DFT results

With r2SCAN+rVV10, we obtain for tetragonal-phase (P4mm) PbTiO3(001) with SrO-terminated SrRuO3(001) top and bottom contacts shorted together (17 cation planes thick, ending in TiO2, at -3% biaxial strain, cubic perovskite SrRuO3 strained to fit the film, abrupt single-domain model, at the interface that the polarization points toward) (remark: not checked against measurements) an areal density of Ti(film)–Sr(electrode) contacts of 28.3 per nm², a shortest Ti(film)–Sr(electrode) distance of 3.42 Å and a mean contact distance d(Ti_film–Sr_electrode) of 3.42 Å.

Calculations on a shorted capacitor of tetragonal (P4mm) PbZr0.5Ti0.5O3 (001) between SrO-ended SrIrO3(001) electrodes (17 cation planes thick, ending in (Zr,Ti)O2, ordered alloy, cubic perovskite SrIrO3 strained to fit the film, abrupt single-domain model, at the interface that the polarization points away from) with r2SCAN+rVV10 (remark: not checked against measurements) yield an areal density of Ti(film)–Sr(electrode) contacts of 12.6 per nm², a shortest Ti(film)–Sr(electrode) distance of 3.46 Å and a mean contact distance d(Ti_film–Sr_electrode) of 3.46 Å.